DFT results

r2SCAN+rVV10 run on single Ti adatom at an A step (with a square microfacet) of Ru(0001) (remark: the slab's magnetism may be an artefact) finished: energy at the step's foot relative to the terrace = -1.003 eV
DFT (PBEsol) run on a single Cu adatom at a close-packed step, with Co in every second site of its edge, of Cu(100) (remark: the added element's arrangement is assumed) finished: energy at the step's foot relative to the terrace = -0.493 eV
RPBE run on a single Ru adatom at an A step (with a square microfacet) of Co(0001) finished: energy at the step's foot relative to the terrace = -0.823 eV
RPBE run on single Cu adatom at a close-packed step of Ir(100) finished: energy at the step's foot relative to the terrace = -0.168 eV
DFT (PBEsol) run on homoepitaxial Mo adatom at a close-packed step of Mo(110), Co solute atoms sitting in every other site of the step edge (remark: the added element's arrangement is assumed) finished: energy at the step's foot relative to the terrace = -0.578 eV
RPBE run on one adsorbed Rh atom at a B-type step (triangular microfacet) of Rh(111) with an alternating Rh–W step edge (remark: the added element's arrangement is assumed) finished: energy at the step's foot relative to the terrace = -1.157 eV
r2SCAN+rVV10 run on single Ir adatom at a close-packed step of Ta(110) (remark: the program warned about an electronic state; the slab's magnetism may be an artefact) finished: energy at the step's foot relative to the terrace = -0.682 eV
RPBE run on a single Cu adatom at a B step (with a triangular microfacet) of Pt(111) (remark: the program warned about an electronic state) finished: energy at the step's foot relative to the terrace = -0.462 eV